Calculated properties

RPBE predicts that a regular Si-O bond near the interface of SiO2 on the polar faces of GaN (1.3 Å into the amorphous SiO2 from interface 1, the Ga face, (0001), of GaN against SiO2, total charge 0, reaction: among the atoms of Si-O + HCl, a step that breaks O-H and forms O-H) (remark: one path at one site in one model; a more direct path may be much lower; not checked against measurements) has a forward barrier of 1.07 eV and a reverse barrier of 1.24 eV.